Computed values

We ran HSE06 on r2SCAN geometries on an In atom (bonded to 5 O at 2.10 to 2.21 Å) in non-crystalline In–Ga–Zn oxide with [In]:[Ga]:[Zn] = 1:2:1 (non-defective cell, melt-quench realization 8) (remark: such values missed their lab check, which had only other elements; a learned potential made the glass) and found that its nuclear quadrupole interaction constant C_Q(¹¹⁵In) is 254 MHz.

We ran HSE06 on r2SCAN geometries on an In atom (bonded to 6 O; 2.88 Å from the defect) at interstitial H (charge -1; as H on metal; nearest metals In at 1.7 Å, Ga at 2.4 Å, Ga at 2.9 Å, In at 2.9 Å and In at 3.2 Å) in amorphous In-Ga-Zn oxide (In:Ga:Zn = 3:1:1) (remark: such values missed their lab check, which had only other elements; a learned potential made the glass; usually not the lowest form at this charge) and found that its nuclear quadrupole interaction constant C_Q(¹¹⁵In) is 288 MHz.

When an In atom (bonded to 5 O at 2.04 to 2.32 Å) in a-InZnO (In:Zn = 2:1) (non-defective cell, melt-quench realization 7) is calculated with r2SCAN meta-GGA (remark: such values missed their lab check, which had only other elements; a learned potential made the glass), the nuclear quadrupole interaction constant C_Q(¹¹⁵In) is 268 MHz and the asymmetry parameter η of the electric field gradient tensor is 0.78.

We ran HSE06 on r2SCAN geometries on an In atom (bonded to 5 O; 3.09 Å from the defect) at interstitial H (charge +1; as a hydroxyl; nearest metals In at 2.5 Å, Ga at 2.7 Å, In at 2.7 Å, In at 2.8 Å and Ga at 2.9 Å) in a-InGaO (In:Ga = 1:1) (remark: such values missed their lab check, which had only other elements; a learned potential made the glass) and found that its nuclear quadrupole interaction constant C_Q(¹¹⁵In) is 172 MHz.

We ran LAK on r2SCAN geometries on an In atom (bonded to 5 O and 1 H; to 5 O without the defect; 2.30 Å from the defect) at an O vacancy holding one H (charge -1; as H on metal; the missing O was bonded to 1 In, 1 Ga and 1 Zn; nearest metals Ga at 1.5 Å, In at 1.9 Å, Zn at 2.4 Å, Ga at 3.4 Å and Ga at 3.6 Å) in non-crystalline In–Ga–Zn oxide with [In]:[Ga]:[Zn] = 2:1:1 (remark: such values missed their lab check, which had only other elements; a learned potential made the glass; it may ionize in a larger cell; metals trap two of the electrons, and in HSE06 such forms are almost never as stable as charge +1) and found that its nuclear quadrupole interaction constant C_Q(¹¹⁵In) is -310 MHz.

When an In atom (bonded to 6 O at 2.06 to 2.63 Å) in amorphous In-Zn oxide (In:Zn = 5:1) (defect-free, quenched sample 3) is calculated with HSE06 on r2SCAN geometries (remark: such values missed their lab check, which had only other elements; a learned potential made the glass), the nuclear quadrupole interaction constant C_Q(¹¹⁵In) is 249 MHz.

We ran HSE06 on r2SCAN geometries on an In atom (bonded to 6 O; to 5 O without the defect; 3.97 Å from the defect) at interstitial H (charge +1; as a hydroxyl; nearest metals In at 2.5 Å, In at 2.6 Å, In at 2.8 Å, Ga at 2.8 Å and In at 3.1 Å) in amorphous In-Ga oxide (In:Ga = 2:1) (remark: such values missed their lab check, which had only other elements; a learned potential made the glass) and found that its nuclear quadrupole interaction constant C_Q(¹¹⁵In) is 338 MHz.

We ran LAK on r2SCAN geometries on an In atom (bonded to 5 O and 1 H; to 5 O without the defect; 2.18 Å from the defect) at an O vacancy holding one H (charge -1; as H on metal; the missing O was bonded to 2 In and 1 Ga; nearest metals In at 1.8 Å, In at 1.8 Å, Ga at 2.1 Å, In at 3.1 Å and Ga at 3.2 Å) in amorphous In-Ga-Zn oxide (In:Ga:Zn = 4:2:3) (remark: such values missed their lab check, which had only other elements; a learned potential made the glass; it may ionize in a larger cell; metals trap two of the electrons, and in HSE06 such forms are almost never as stable as charge +1) and found that its nuclear quadrupole interaction constant C_Q(¹¹⁵In) is 163 MHz.

When an In atom (bonded to 6 O; 3.74 Å from the defect) at interstitial H (charge -1; as a hydroxyl; nearest metals In at 2.6 Å, Zn at 2.6 Å, Zn at 2.6 Å, In at 2.7 Å and In at 2.8 Å) in non-crystalline In–Ga–Zn oxide with [In]:[Ga]:[Zn] = 2:1:2 is calculated with r2SCAN meta-GGA (remark: such values missed their lab check, which had only other elements; a learned potential made the glass; it may ionize in a larger cell; metals trap two of the electrons, and in HSE06 such forms are almost never as stable as charge +1), the nuclear quadrupole interaction constant C_Q(¹¹⁵In) is -113 MHz and the asymmetry parameter η of the electric field gradient tensor is 0.19.

We ran r2SCAN meta-GGA on an In atom (bonded to 5 O; 3.64 Å from the defect) at an O vacancy with one H 2.9 Å away (charge -1; as H on metal; the missing O was bonded to 3 In and 1 Zn; the metals nearest to the vacant site are In at 1.9 Å, In at 2.1 Å, Zn at 2.2 Å, In at 2.2 Å and In at 3.6 Å) in non-crystalline In–Ga–Zn oxide with [In]:[Ga]:[Zn] = 4:1:1 (remark: such values missed their lab check, which had only other elements; a learned potential made the glass; it may ionize in a larger cell; metals trap two of the electrons, and in HSE06 such forms are almost never as stable as charge +1) and found that its nuclear quadrupole interaction constant C_Q(¹¹⁵In) is -206 MHz and its asymmetry parameter η of the electric field gradient tensor is 0.67.

When an In atom (bonded to 6 O; 2.82 Å from the defect) at interstitial H (charge +1; as a hydroxyl; nearest metals In at 2.4 Å, In at 2.6 Å, In at 2.6 Å, In at 2.8 Å and In at 2.9 Å) in amorphous In-Ga oxide (In:Ga = 3:1) is calculated with r2SCAN meta-GGA (remark: such values missed their lab check, which had only other elements; a learned potential made the glass), the nuclear quadrupole interaction constant C_Q(¹¹⁵In) is -196 MHz and the asymmetry parameter η of the electric field gradient tensor is 0.50.

We ran r2SCAN meta-GGA on an In atom (bonded to 6 O; 3.57 Å from the defect) at interstitial H (charge +1; as a hydroxyl; nearest metals Ga at 2.5 Å, In at 2.6 Å, Ga at 2.7 Å, In at 2.9 Å and Ga at 2.9 Å) in non-crystalline In–Ga–Zn oxide with [In]:[Ga]:[Zn] = 2:3:1 (remark: such values missed their lab check, which had only other elements; a learned potential made the glass; the sign means little, as η is near 1) and found that its nuclear quadrupole interaction constant C_Q(¹¹⁵In) is -159 MHz and its asymmetry parameter η of the electric field gradient tensor is 0.96.